At the ωB97X-D3(BJ) level, gaseous B(tBu)Cl2 (name: (tert-butyl)dichloroborane) shows a centre-to-ligand B–C distance of 1.577 angstrom, a centre-to-ligand B–Cl distance of 1.754 angstrom, a ∠C–B–Cl of 122 degrees and a bond angle ∠(Cl–B–Cl) of 116 degrees.